Calculated properties

tetragonal Zr2TaGe2 (space group #127)
functional: DFT-r2SCAN
average DOS within approximately ±0.2 eV of the Fermi level: 0.387 states/eV per atom